DFT results

ωB97M-V//ωB97X-D3(BJ) predicts that gaseous SrCp2 (name: bis(cyclopentadienyl)strontium) has a Sr 5s share of the extra electron's orbital in the relaxed anion of 57 %, a share of the extra electron's orbital in the relaxed anion that lies outside the free atoms' occupied shells of 40 % and a root-mean-square radius of the extra electron's orbital in the relaxed anion of 3.9 Å.
LAK on r²SCAN geometries gives a Ga atom (bonded to 4 O; 2.50 Å from the defect) at an O vacancy (charge 0; the missing O was bonded to 1 In and 2 Ga; nearest metals Ga at 1.5 Å, In at 1.7 Å, Ga at 2.5 Å, Zn at 3.3 Å and In at 3.4 Å) in amorphous InGaZnO4 of low density (5.53 g/cm³) (remark: such values missed their lab check; a learned potential made the glass) a quadrupole coupling C_Q of ⁷¹Ga of -22.5 MHz.
r²SCAN+rVV10 gives an initially adsorbate-free β-Ga<sub>2</sub>O<sub>3</sub>(010) surface in a rearranged configuration, at an adsorbed HCl loading of 2.9/nm² (1.37 nm² slab cell) a shift of the vacuum level from the unmodified surface (against the potential deep in the slab) of -0.02 eV.
rev-vdW-DF2 with spin-orbit coupling predicts that an R-type (AbA BcB) heterobilayer of MoSSe atop WSe<sub>2</sub> (S-Mo-Se with S at the interface) (registry given bottom first, anions in caps, strained to a shared lattice constant a) (remark: not checked against measurements) has a valence band maximum relative to the vacuum above (at K) of -4.532 eV, a share of the valence band maximum on layer 1 from the bottom of 100 %, a share of the valence band maximum on layer 2 from the bottom of 0.00 %, a conduction band minimum relative to the vacuum above (at K) of -4.024 eV, a share of the conduction band minimum on layer 1 from the bottom of 0.00 % and a share of the conduction band minimum on layer 2 from the bottom of 100 %.
HSE06 predicts that V_O in an Ru(0001)/a-SiO<sub>2</sub>/Ru(0001) stack with 1.1 extra O atoms per nm² (site coordinated to 1 Ru and 1 Si, 2.0 Å from the electrode's surface plane at interface 1, 10.5×10¹³ cm⁻²) (remark: one site in one model; run without spin; not checked against measurements) has a formation energy at the electrode's Fermi level (against O2 molecules) of 3.54 eV, a scavenging energy to move this site's O into the electrode (negative if favourable) (between the electrode's inner atoms) of 4.70 eV and an energy to move this site's O to the nearer interface (negative if favourable) of 0.39 eV.
r²SCAN+rVV10 gives a short-circuited TiN(111)/Hf<sub>0.5</sub>Zr<sub>0.5</sub>O<sub>2</sub>(001)/TiN(111) capacitor with a polar Pca2_1 film and Ti-terminated electrodes (8 cation planes thick, ordered alloy, rock-salt TiN strained to fit the film, abrupt single-domain model, polarization counted from cubic fluorite, with 1/6 O added for each outermost cation at its top interface, polarized toward the top interface, at the interface that the polarization points toward) (remark: not checked against measurements; the film reconstructed here) an areal density of contacts from the film's Hf to the electrode's Ti of 12.6 per nm², a shortest length of contacts from the film's Hf to the electrode's Ti of 2.92 Å and a mean length of contacts from the film's Hf to the electrode's Ti of 3.28 Å.
rev-vdW-DF2//r²SCAN+rVV10 predicts that AlCl3 on the fully Si–CH3 terminated Si(111) surface (coverage 0.87 × 10¹⁴ cm⁻², molecular state) (remark: not checked against measurements; counts from the monomer, though the vapour can be largely dimers) has an adsorption energy (negative if bound) of -0.49 eV.
r²SCAN+rVV10 predicts that dicobalt hexacarbonyl tert-butylacetylene adsorbed on bare Rh(111) (1.01 intact molecules per nm²) (remark: at best metastable, as a reacted form is lower in r2SCAN+rVV10) has a net Bader charge on the adsorbate of -1.02 e and a work function change on adsorption of -0.67 eV.
DD-PBE0 on r²SCAN geometries predicts that an extra Na atom in amorphous TiO2 (charge +1, Fermi level at mid-gap, mean over cells' lowest sites) (remark: not checked against measurements; a learned potential made the glass) has a solution energy (against a free Na atom) of -4.25 eV.
PBEsol gives diffusion of the Si self-interstitial along the coincidence interface of tetragonal MoSi2(110) with N-terminated wurtzite AlN(000-1) (4:9 heterointerface supercell, azimuthal angle 0.1°, misfit strain of -2.8% and -3.1% accommodated in AlN) (remark: the same calculation in r2SCAN missed its lab check; an idealized interface) a segregation energy from the same defect in bulk MoSi2 (negative if bound) of -5.37 eV.
r²SCAN+rVV10 gives the reaction S(g) → S(surface) on clean Mo(100) surface after uptake of 15.2 S atoms/nm² (0.79 nm² slab cell) (remark: this method missed its lab check; a rebuilt layer, which a real surface needn't reach; r2SCAN+rVV10's magnetism here may be an artefact) a mean reaction energy (from zero up to this coverage) of -5.42 eV.
HSE06-D3//r²SCAN+rVV10 gives AlMe3 adsorbed on bare rutile TiO2(110) (coverage 0.87 per nm², intact) (remark: not checked against measurements; partly dissociated, with a bond stretched by over 18%; depends on the slab's thickness; at best metastable, as a reacted form is lower in r2SCAN+rVV10) an adsorption energy (against half a free Al2Me6 molecule) of -1.21 eV.
B3LYP-D4/C-PCM predicts that the second intermediate in the aqueous cleavage of the Ga-P bond of Ga(OH)2(H2O)-PH2 (a cluster model of GaP) by HBr (3 further explicit waters, etchant at 1 mol/L, its parts already together, a path on which the metal first binds the new group; at this point: with the bond whole and a new group other than water on the metal) has a Ga-P distance (bond to the leaving group) of 2.652 Å, a Ga-Br distance (new bond) of 2.403 Å and an angle between the new bond and the bond to the leaving group of 91 degrees.
ωB97M(2)//PBE0-D3(BJ) gives the gas-phase reaction Zn(CH2Ph)Cl → ZnCl + CH2Ph (remark: the same calculation in ωB97M-V missed its lab check) a bond dissociation enthalpy at 298 K of 262.8 kJ/mol.
RPBE//rev-vdW-DF2 gives CCCC(ads) → CCC(ads) + C(ads) on Al-terminated RuAl(100) (remark: not checked against measurements) a reaction energy (each species adsorbed separately) of 0.96 eV.
PW6B95-D3(BJ)//ωB97X-D3(BJ) predicts that the gas-phase ligand exchange Ni(CH2CHCH2)Cp + Zn(C2H5)2 → Ni(C2H5)Cp + Zn(CH2CHCH2)(C2H5) (remark: not checked against measurements) has a reaction enthalpy at 298 K of 94.4 kJ/mol.